electron-attachment-induced fragmentation of vapor-phase NbF2Cl into NbFCl⁻ and neutral F; ωB97M-V//ωB97X-D3(BJ) (remark: not checked against measurements; a ground state's spin is unsure); thermochemical threshold energy at 0 K 4.66 eV
gas-phase DEA reaction CF3CH=CHF + e⁻ → CHFCHCF2 + F⁻, parent molecule: (E)-1,3,3,3-tetrafluoropropene; PBE0-D3(BJ)//ωB97X-D3(BJ) (remark: not checked against measurements); thermochemical threshold energy at 0 K 1.51 eV
the gas-phase ion-pair formation e⁻ + AcOEt → OEt⁻ + CH3CO⁺ + e⁻, parent molecule: ethyl acetate; ωB97M-V//ωB97X-D3(BJ) (remark: not checked against measurements); thermochemical threshold energy at 0 K 9.53 eV
the gas-phase dissociative electron attachment e⁻ + AsH2(tBu) → AsH2⁻ + tBu; ωB97M-V//ωB97X-D3(BJ) (remark: not checked against measurements); thermochemical threshold energy at 0 K 1.19 eV
electron-impact ion-pair formation from gas-phase ZrF4(AsH3) giving ZrF3(AsH3)⁺ and F⁻; r²SCAN-D4//ωB97X-D3(BJ) (remark: not checked against measurements); thermochemical threshold energy at 0 K 9.66 eV
the gas-phase ion-pair formation e⁻ + Ti(OtBu)3 → Ti(OtBu)2⁺ + OtBu⁻ + e⁻; ωB97M-V//ωB97X-D3(BJ) (remark: not checked against measurements); thermochemical threshold energy at 0 K 9.03 eV
gas-phase ion-pair formation e⁻ + InH(NMe3) → InH⁻ + NMe3⁺ + e⁻; CCSD(T)//ωB97X-D3(BJ) (remark: not checked against measurements); thermochemical threshold energy at 0 K 8.08 eV
electron-impact ion-pair formation from gas-phase OCH3 giving CH3⁺ and O⁻, parent molecule: methoxy radical; ωB97M-V//ωB97X-D3(BJ) (remark: not checked against measurements); thermochemical threshold energy at 0 K 12.20 eV
gas-phase dissociative electron attachment e⁻ + TiCp → Ti⁻ + Cp; PBE0-D3(BJ)//ωB97X-D3(BJ) (remark: not checked against measurements; a ground state's spin is unsure); thermochemical threshold energy at 0 K 3.40 eV
the gas-phase ion-pair formation e⁻ + 2-C5F8 → CF3CCCF2CF2⁺ + F⁻ + e⁻, parent molecule: octafluoro-2-pentyne; PBE0-D3(BJ)//ωB97X-D3(BJ) (remark: not checked against measurements); thermochemical threshold energy at 0 K 10.85 eV
the gas-phase dissociative electron attachment e⁻ + C2F5CH2OH → CF3CF2CH2O⁻ + H, parent molecule: 2,2,3,3,3-pentafluoro-1-propanol; B2GP-PLYP-D3(BJ)//ωB97X-D3(BJ) (remark: not checked against measurements); thermochemical threshold energy at 0 K 1.80 eV
formation of the SiH3⁺/GeH2⁻ ion pair in electron collisions with free GeH2(SiH3) molecules; B2GP-PLYP-D3(BJ)//ωB97X-D3(BJ) (remark: not checked against measurements); thermochemical threshold energy at 0 K 9.11 eV
gas-phase DEA reaction CH3CCl3 + e⁻ → CH3CCl2 + Cl⁻, parent molecule: 1,1,1-trichloroethane; ωB97M-V//ωB97X-D3(BJ) (remark: not checked against measurements); thermochemical threshold energy at 0 K -0.43 eV
electron-impact ion-pair formation from gas-phase BeI2 giving BeI⁺ and I⁻; B2GP-PLYP-D3(BJ)//ωB97X-D3(BJ) (remark: not checked against measurements); thermochemical threshold energy at 0 K 9.26 eV
gas-phase ion-pair formation e⁻ + RuCp(SiH3)(CO) → RuCp(SiH3)⁻ + CO⁺ + e⁻; PBE0-D3(BJ)//ωB97X-D3(BJ) (remark: not checked against measurements; a ground state's spin is unsure); thermochemical threshold energy at 0 K 15.84 eV
the gas-phase ion-pair formation e⁻ + GeH2(NHMe2) → GeH2⁻ + HNMe2⁺ + e⁻; ωB97M-V//ωB97X-D3(BJ) (remark: not checked against measurements); thermochemical threshold energy at 0 K 8.34 eV